At the rev-vdW-DF2 level, AlB2N3 (P3m1) (at 1 GPa) shows a cell volume per atom of 8.2 Å³/atom. According to EAM (force field), Ta2W3 (Fmmm, #69) (-1% [100] uniaxial strain) has a ΔE vs. the undeformed cell of 1.399 meV per atom and an axial stress under uniaxial loading (tensile positive) of -2.697 GPa. At the AM05 level, Cs2TlBiCl6 (Fm-3m) shows a harmonic mean of the directional hole effective masses of 0.217 m0. According to PBE, BiNaO6Ti2 (R3, #146) (remark: without LO-TO splitting) has a highest optical phonon frequency at Γ of 775 cm⁻¹. According to r2SCAN, Cu3Au-type Ir3Pa (ε_biax = -1.2% in the (001) plane) has a mass density of 20.27 g/cm3, an average nearest-neighbor distance of 2.839 Å, a shortest Pa–neighbor distance in the first coordination shell of 2.839 Å, a maximum distance from Pa to its first-shell neighbors of 2.871 Å and a (001) out-of-plane strain of 1.050 %. According to PBE, ordered NiGe0.5Si0.5 (P2_1/m, #11) (-1% [010] uniaxial strain) has a cell volume per atom of 13.0 Å³/atom. According to PBE, Lu2NbO8Ta (P2, #3) (ε_biax = -2.4% in the (010) plane) has a maximum distance from Nb to its first-shell neighbors of 1.983 Å and a (010) out-of-plane strain of 3.804 %. At the LDA level, C2MoSi (P3m1, #156) (ε_biax = +3% in the (11-20) plane) shows a density of states within about 0.4 eV of the Fermi energy of 0.454 states/eV per atom.